Calculated properties

PBEsol gives an intermetallic HfTiCoIn(110) slab [P4mm] (6.3 Å thick film) a total magnetic moment per atom of 0.00 μB/atom.
HSE06 predicts that a neutral missing yttrium atom (6-fold site) in intermetallic Y$_3$Al$_2$ [P4/mbm] (supercell size: 30 atoms, chemical potential limit: Y-rich) (remark: doubtful: it includes the strain energy of another functional's geometry) has an E$_{form}$ of 3.46 eV.
vdW-DF3-opt1 predicts that the (101) surface of calcium aluminum oxide (Ca$_3$Al$_2$O$_6$) [I4/mmm] (10.8 Å thick film) has an electron affinity (EA) of 2.44 eV.
mBEEF gives substitutional lutetium on the scandium site in lanthanum scandium oxide (LaSc$_2$O$_4$) [I4$_1$/amd] (substitution level 1/8) (remark: doubtful: it includes the strain energy of another functional's geometry) a ΔE$_{sub}$ of 0.24 eV.
r2SCAN predicts that substitutional fluorine on the oxygen site (2-fold site) in lithium niobium oxide (LiNbO$_3$) [Pm] (substitution level 1/18) has a ΔE$_{sub}$ of -0.58 eV.
PBEsol+DMFT predicts that substitutional hafnium on the scandium site in intermetallic ScZrRuCo [P4mm] (substitution level 1/8) has a largest long-lived d-shell local moment in the paramagnetic state of 0.307 μ_B and a largest instantaneous d-electron local moment of 1.466 μ_B.
HSE06 predicts that RuWNiCuAl$_4$ [Fmm2] (remark: doubtful: it includes the strain energy of another functional's geometry) has an energy relative to the composition-weighted average of Ru$_2$NiCuAl$_4$ and W$_2$NiCuAl$_4$ in their Pmmm forms of 27.05 meV/atom.
HSE06 predicts that the (001) surface of Ti8Nb [I4/mmm] (8.0 Å film) (remark: doubtful: it includes the strain energy of another functional's geometry) has an E$_{surf}$ of 1.81 J m⁻².
LDA gives BaZrPd2Sb2 [P-3m1] (remark: doubtful: it includes the strain energy of another functional's geometry) a formation energy of -0.90 eV atom⁻¹.
HSE06 gives the (001) surface of palladium telluride (Pd$_5$Te$_2$) [C2/m] (11.8 Å thick film) a computed band gap E$_g$ of 0.00 eV.
SevenNet-0 (machine-learned potential) predicts that ordered K$_{2.5}$Li$_{0.5}$Sb [R$\bar{3}$m] has a volume of 39.6 Å^3/atom.
MACE-MPA-0 (machine-learned potential) predicts that intermetallic Nb$_5$In$_2$ [C2/m] has a formation energy of 0.02 eV atom⁻¹.